Calculated properties

crystal	space group	functional	remark	energy of mixing from SrTaF7 and SrNbF7 in the P21/m structure [meV/atom]
Sr2TaNbF14	Pm	HSEsol	doubtful: it includes the strain energy of another functional's geometry	0.002